Calculations on an isolated Ru adatom at the B-type step (triangular microfacet) on Os(0001) with r2SCAN+rVV10 (remark: functionals disagree on its spin) yield a distance to the nearest Os atom (at the step's foot) of 2.51 Å, a Bader charge (at the step's foot) of 0.09 e and a magnitude of its Hirshfeld spin moment (at the step's foot) of 1.71 μB.